Formula, Symmetry, System, Method, Remark, Result
W4AlSe8, F-43m, "(001) surface, 15.2 Å film", PET-MAD-S 1.6 (machine-learned potential), -, E_surf 0.46 J/m^2
ordered GaP0.6As0.4(100) surface, C2, 8.7 Å film, HSE06@PBE, -, electron affinity 3.55 eV
AgAuPdY(100) surface, I-4m2, 8.3 Å film, MS1, -, work function Φ 3.74 eV
PtCo2Fe(110) surface, P4mm, 7.4 Å film, r²SCAN, doubtful: it includes the strain energy of another functional's geometry, E_surf 2.29 J/m^2
PtBaP2, P2/m, "neutral Pt antisite on the P site, 32-atom cell, from the pure elements", GGA-PBEsol, -, defect formation energy 1.26 eV
Zn7MgSe2Te6, Cm, "In on the Zn site (site 6 of 7), 1 in 14", GGA-PBEsol, doubtful: it relaxed to a cell whose proportions differ from the given one's by over 8%, substitution energy 1.05 eV
InMgBa4, P4/mmm, -, r²SCAN, -, electronic density of states near the Fermi level (within about 0.4 eV) 0.968 states/eV per atom
Co4LaCaP4, P4/mmm, -, HSE, -, magnetization M 0.36 μ_B/atom
Ga2BAs3, I-4m2, "(100) surface, 7.5 Å film", HSE, -, electron affinity 4.23 eV
Ag5PO4Te, P4/nmm, "Sb on the P site, 1 in 4", TASK, -, calculated largest gap near E_F 0.938 eV; calculated energy gap between occupied and unoccupied states 0.938 eV
Zn4SSeTe2, I-4, "neutral Te antisite on the S site, 32-atom cell", HSE, -, calculated largest gap near E_F 2.357 eV; calculated energy gap between occupied and unoccupied states 2.357 eV
MoVGe4, Cmmm, -, mBEEF, -, electronic density of states near the Fermi level (within about 0.4 eV) 0.385 states/eV per atom